First-principles data

r2SCAN+rVV10 run on Na3HTe (Pm-3m) finished: volume = 21 Å³ per atom
r2SCAN run on Y2CuO2 (I4/mmm) finished: volume = 18 Å³ per atom
r2SCAN run on cesium gallium tungsten oxide Cs3GaWO6 (P1), spin-restricted finished: volume = 24 Å³ per atom
PBEsol run on Ni2In-type Mg2Ge finished: volume = 19 Å³ per atom